Simulation summary

Within r²SCAN+rVV10, tetragonal SrTiO$_{3}$(001) with SrO termination, initially bare, after uptake of 7.4 HCl/nm² (1.21 nm² supercell) (remark: a rebuilt layer, which a real surface needn't reach) is found to have a n$_{bb}$,broken per simulation cell of 21.